Within phonons alone in PBEsol, at 300 K, AcSnGe [#63] is found to have an electron mean free path at 300 K of 3.9 nm.
Sc₂TcAg₂ [#139] was studied in phonons alone in PBEsol, at 300 K, where its electron mean free path at 300 K equals 6.2 nm.
Pt₂GaAl₂ [#164] was studied in phonons alone in PBEsol, at 300 K, where its electron mean free path at 300 K equals 23.0 nm.
Within phonons alone in PBEsol, at 300 K, SrPdH [P4/mmm] is found to have an electron mean free path at 300 K of 17.6 nm.
Within phonons alone in PBEsol, at 300 K, ZrNiIr2 [P4/mmm] is found to have an electron mean free path at 300 K of 8.8 nm.
Ca₃Cd₂In [#123] was studied in phonons alone in PBEsol, at 300 K, where its electron mean free path at 300 K equals 8.1 nm.
Within phonons alone in PBEsol, at 300 K, CaMg₂Pt₂ [#139] is found to have an electron mean free path at 300 K of 17.2 nm.
BaPtAs [P63/mmc] was studied in phonons alone in PBEsol, at 300 K, where its electron mean free path at 300 K equals 2.3 nm.